Calculated properties

With rev-vdW-DF2, we obtain for cleavage of chlorine from surface-bound Al(CH₃)₃Cl, with Al(CH₃)₃ and Cl both staying adsorbed, on NiAl(100) terminated by aluminum a length of the breaking Al-Cl bond in the transition state of 3.11 Å, a transition-state imaginary-mode wavenumber with immobile slab atoms, sign dropped of 14 cm⁻¹, a total net Bader charge of the adsorbed species in the TS geometry of -1.20 e and a ZPE difference between transition state and initial state of -0.01 eV.